Computed values

| compound | symmetry | theory | volume [Å³ per atom] |
|---|---|---|---|
| sodium calcium cobalt nitride (Na₅Ca₇Co₄N₁₂) | Pm, no. 6 | r²SCAN | 14.9 |